Calculated properties

When the (001) surface of VCoSi in Pnma (6.8 Å film) is calculated with BLYP, the DOS near EF (about ±0.2 eV) is 1.213 states/eV per atom.